compound & space group & system & method & result \\
\hline
AgBiSTe(100) surface & P4/nmm & slab thickness = 7.0 Å & DFT-LDA & electronic density of states near the Fermi level (within about 0.2 eV) 0.148 states/eV per atom \\
MnRhSb(110) surface & F$\bar{4}$3m & slab thickness = 8.5 Å & r2SCAN meta-GGA & electronic density of states near the Fermi level (within about 0.2 eV) 0.571 states/eV per atom; spin polarization P close to the Fermi level 3.97 %; largest local magnetic moment (spin contribution) 4.256 Bohr magnetons \\
CaPtAs & P$\bar{6}$m2 & - & r2SCAN meta-GGA & electronic density of states near the Fermi level (within about 0.2 eV) 0.481 states/eV per atom \\
MnFe$_{2}$Ni$_{3}$(110) surface & Amm2 & slab thickness = 4.9 Å & DFT (PBEsol) & electronic density of states near the Fermi level (within about 0.2 eV) 1.159 states/eV per atom; spin polarization P close to the Fermi level -49.00 %; largest local magnetic moment (spin contribution) 3.649 Bohr magnetons \\